DFT results

BaYB2O6 [R-3]
functional: MACE-MPA-0 (machine-learned potential)
ΔH_f: -2.90 eV atom⁻¹

Ti2C [P42/mnm]
functional: MACE-MPA-0 (machine-learned potential)
ΔH_f: -0.69 eV atom⁻¹

Ru-Co-Ag compound RuCo2Ag [P3m1]
functional: OFR2
ΔH_f: 0.31 eV atom⁻¹

Y-Hf-Ru-Ir compound YHfRuIr [I4/mmm]
functional: r2SCAN meta-GGA
ΔH_f: -0.83 eV atom⁻¹